Simulation summary

| crystal | symmetry | system | functional | average outward relaxation of the first-neighbor shell around the defect [angstrom] | largest displacement magnitude among host-lattice atoms [angstrom] |
|---|---|---|---|---|---|
| YSc2AlN4 | #160 | neutral nitrogen monovacancy (next to 3 Sc and 3 Y), 32-atom cell | PBEsol | 0.052 | 0.064 |